First-principles data

Compound; Symmetry; Theory; Width of the photon-energy range with hyperbolic dispersion [eV]; Average imaginary part of the interband relative permittivity (800–2500 nm)
Ga2PtPdSr; P4/nmm, tetragonal; r²SCAN; 0.00; 41
Ca2Au3Al4Sn; P-4m2; r²SCAN; 0.00; 33
Pt6MgB3; Cm, monoclinic; r²SCAN; 0.00; 50
MgAgBi; R3m; r2SCAN+rVV10; 0.00; 20
LaNiRhZn; R3m; r²SCAN; 0.00; 29
Zr2Bi; I4/mmm; r²SCAN; 0.00; 31
InZn4Au3Sr2; P-4m2, tetragonal; r²SCAN; 0.00; 37
Hf2Pt2Cu2InAl; P-4m2; r²SCAN; 0.00; 20
Y2Pd3GaAl4; P-4m2; r²SCAN; 0.00; 37
CeZn11; I41/amd; r²SCAN; 0.00; 49
Cu9YSi2; I41/amd, tetragonal; r²SCAN; 0.00; 43
Al4GaTi; Cmc21, orthorhombic; r²SCAN; 0.00; 67
Ga2ZnBa3; Cmmm, orthorhombic; r²SCAN; 0.00; 33
Au3MgBa2Ge4; P-4m2, tetragonal; r²SCAN; 0.00; 27
AlAu4Y5; P4/mmm, tetragonal; r²SCAN; 0.00; 37
La4SbAsSe2; P2/m, monoclinic; r2SCAN+rVV10; 0.00; 2.0